Calculated properties

| Crystal | Symmetry | System | Functional | Remark | Result |
|---|---|---|---|---|---|
| K2ScInO4 | P-3m1 | 1 + 1 superlattice | r²SCAN | - | formation enthalpy -2.4 eV atom⁻¹ |
| tetragonal NbAl | P4/mmm | - | PBEsol | - | formation enthalpy -0.3 eV atom⁻¹ |
| hexagonal TaIr3 | P6_3/mmc | - | LDA | doubtful: it includes the strain energy of another functional's geometry | formation enthalpy -0.7 eV atom⁻¹ |
| tetragonal LaCo2BC | I4mm | - | SevenNet-l3i5 (machine-learned potential) | - | elastic constant C44 27.51 GPa; Γ-point frequency of the computational cell's topmost phonon branch 532.7 1/cm; Poisson's ratio (Voigt–Reuss–Hill average) 0.334; longitudinal acoustic velocity (polycrystalline average) 5.380 km s⁻¹; transverse acoustic velocity vT in polycrystalline form 2.684 km s⁻¹; Debye temperature from elastic wave velocities 381.7 K |
| orthorhombic OsRuN4 | Pmn2_1 | 2 + 2 superlattice | PET-OMat-S (machine-learned potential) | - | formation enthalpy 0.4 eV atom⁻¹ |
| orthorhombic Ba2MgCu3Sb2P2 | Pmm2 | 1 + 1 superlattice | PBEsol | - | calculated band-gap energy 0.0 eV |
| rhombohedral Sc2Os3Co | R-3m | - | PBEsol+DMFT | - | largest long-lived d-shell local moment in the paramagnetic state 0.383 μB; largest instantaneous d-electron local moment 1.507 μB; quasiparticle mass enhancement 1.218 |
| cubic Mn2CoAl | F-43m | - | HSE06 | - | maximum local spin moment 3.790 μB |
| TiNbIr2SiGe | P-6m2 | 2 + 2 superlattice | MS-PBEl | - | cell volume per atom 15 Å3/atom |
| cubic Mg3ZnS4 | P-43m | - | HSE06 | - | cell volume per atom 22 Å3/atom |
| IrCo4 | I4/m | - | SevenNet-l3i5 (machine-learned potential) | - | GH 101.6 GPa; E_Hill 264.2 GPa; elastic constant C11 321.9 GPa; elastic constant C12 132.6 GPa; elastic constant C13 199.5 GPa; elastic constant C33 278.9 GPa |
| monoclinic Ir3SiGe | P2/m | 1 + 1 superlattice | PET-OMat-S (machine-learned potential) | - | formation enthalpy -0.4 eV atom⁻¹ |